We ran r²SCAN+rVV10+SOC on the (100) surface plane of CuRu<sub>4</sub>Nb<sub>3</sub> (I4/mmm, #139) (6.6-Å-thick slab) and found that its electron work function is 4.74 eV. We ran r2SCAN meta-GGA on a (010) film of Cu<sub>5</sub>Rh (≈7 Å thick, Cu → Ni substitution at the outermost Cu sites) (remark: doubtful) and found that its electron work function is 4.87 eV.